Simulation summary

r2SCAN+rVV10 run on SrYAgSe3 in P21/m, no. 11, 600 K finished: κL ∥ a (within one 100 nm grain) = 0.61 W/m·K, lattice thermal conductivity along the b axis within a single 100 nm grain = 0.93 W/m·K, c-axis lattice thermal conductivity of a single 100 nm grain = 0.52 W/m·K
DFT-r2SCAN run on SrCrO4 in I41/a, at 600 K finished: κL ∥ a (within one 100 nm grain) = 1.6 W/m·K, lattice thermal conductivity along the b axis within a single 100 nm grain = 1.6 W/m·K, c-axis lattice thermal conductivity of a single 100 nm grain = 1.2 W/m·K
r2SCAN+rVV10 run on BaSr3Sb2O in I4mm, at 600 K finished: κL ∥ a (within one 100 nm grain) = 1.3 W/m·K, lattice thermal conductivity along the b axis within a single 100 nm grain = 1.3 W/m·K, c-axis lattice thermal conductivity of a single 100 nm grain = 0.54 W/m·K
r2SCAN+U run on Mn2FeF6 in P42/mnm, no. 136, 300 K finished: κL ∥ a (within one 100 nm grain) = 4.3 W/m·K, lattice thermal conductivity along the b axis within a single 100 nm grain = 4.3 W/m·K, c-axis lattice thermal conductivity of a single 100 nm grain = 5.7 W/m·K
r2SCAN+rVV10 run on Ba2P2S6 in P21/c, no. 14, 300 K finished: κL ∥ a (within one 100 nm grain) = 0.96 W/m·K, lattice thermal conductivity along the b axis within a single 100 nm grain = 0.72 W/m·K, c-axis lattice thermal conductivity of a single 100 nm grain = 1.2 W/m·K
DFT-r2SCAN run on Na6WO6 in R-3, no. 148, 300 K finished: κL ∥ a (within one 100 nm grain) = 3.1 W/m·K, lattice thermal conductivity along the b axis within a single 100 nm grain = 3.1 W/m·K, c-axis lattice thermal conductivity of a single 100 nm grain = 2.2 W/m·K
r2SCAN+rVV10 run on KErTe2 in R-3m, no. 166, 300 K finished: κL ∥ a (within one 100 nm grain) = 3.0 W/m·K, lattice thermal conductivity along the b axis within a single 100 nm grain = 3.0 W/m·K, c-axis lattice thermal conductivity of a single 100 nm grain = 1.6 W/m·K
r2SCAN+rVV10 run on AgMg2AlTe4 in I-42m, no. 121, 300 K finished: κL ∥ a (within one 100 nm grain) = 1.5 W/m·K, lattice thermal conductivity along the b axis within a single 100 nm grain = 1.5 W/m·K, c-axis lattice thermal conductivity of a single 100 nm grain = 1.4 W/m·K
r2SCAN+rVV10 run on V2Se9 in C2/c, at 300 K finished: κL ∥ a (within one 100 nm grain) = 1.7 W/m·K, lattice thermal conductivity along the b axis within a single 100 nm grain = 0.31 W/m·K, c-axis lattice thermal conductivity of a single 100 nm grain = 1.3 W/m·K
DFT-r2SCAN run on CuPdO2 in Pmna, no. 53, 300 K finished: κL ∥ a (within one 100 nm grain) = 23 W/m·K, lattice thermal conductivity along the b axis within a single 100 nm grain = 23 W/m·K, c-axis lattice thermal conductivity of a single 100 nm grain = 27 W/m·K
DFT-r2SCAN run on huntite-type TmAl3(BO3)4, 300 K finished: κL ∥ a (within one 100 nm grain) = 7.2 W/m·K, lattice thermal conductivity along the b axis within a single 100 nm grain = 7.2 W/m·K, c-axis lattice thermal conductivity of a single 100 nm grain = 7.3 W/m·K
DFT-r2SCAN run on Ca11(CN2)2N6 in P42/mnm, no. 136, 300 K finished: κL ∥ a (within one 100 nm grain) = 1.2 W/m·K, lattice thermal conductivity along the b axis within a single 100 nm grain = 1.2 W/m·K, c-axis lattice thermal conductivity of a single 100 nm grain = 3.0 W/m·K